DFT results

Compound & Symmetry & Case & Theory & Result \\
\hline
Se5 V1 W1 & Pmn2$_1$ & at 2.5 GPa & GGA-PBEsol & computed band gap 0.00 eV \\
InBSbAs & Pmm2 & - & GGA-PBEsol & total DOS at the Fermi energy 0.490 states/eV per atom; ⟨v$_F$⟩ 6.126 10⁵ m/s \\